{"formula": "H-covered GaP(001)-2×2", "case": "neutral Al atom on Ga's site, one H on each dimer, 1.18 nm² cell", "xc": "r²SCAN+rVV10", "remark": "this method missed its lab check", "segregation energy from the tenth atomic layer to the second atomic layer (negative if favourable) [eV]": 0.03, "segregation energy from the tenth atomic layer to the fourth atomic layer (negative if favourable) [eV]": -0.02, "segregation energy from the tenth atomic layer to the sixth atomic layer (negative if favourable) [eV]": 0.00, "segregation energy from the tenth atomic layer to the eighth atomic layer (negative if favourable) [eV]": 0.00}
{"formula": "H-capped GaP(001)-2×2", "case": "neutral Si atom on Ga's site, one H per dimer, 1.18 nm² cell", "xc": "rev-vdW-DF2//r²SCAN+rVV10", "remark": "r2SCAN+rVV10 missed its lab check", "segregation energy from the tenth atomic layer to the second atomic layer (negative if favourable) [eV]": -0.35, "segregation energy from the tenth atomic layer to the fourth atomic layer (negative if favourable) [eV]": -0.36, "segregation energy from the tenth atomic layer to the sixth atomic layer (negative if favourable) [eV]": -0.07, "segregation energy from the tenth atomic layer to the eighth atomic layer (negative if favourable) [eV]": -0.08}
{"formula": "H-capped InP(001)-2×2", "case": "neutral Be atom on In's site, one H per dimer, 1.39 nm² cell", "xc": "RPBE//r²SCAN+rVV10", "remark": "r2SCAN+rVV10 missed its lab check; a carrier lies partly on the slab's underside; may include the trapping of the dopant's carrier", "segregation energy from the tenth atomic layer to the second atomic layer (negative if favourable) [eV]": 0.15, "segregation energy from the tenth atomic layer to the fourth atomic layer (negative if favourable) [eV]": -0.44, "segregation energy from the tenth atomic layer to the sixth atomic layer (negative if favourable) [eV]": -0.09, "segregation energy from the tenth atomic layer to the eighth atomic layer (negative if favourable) [eV]": -0.10}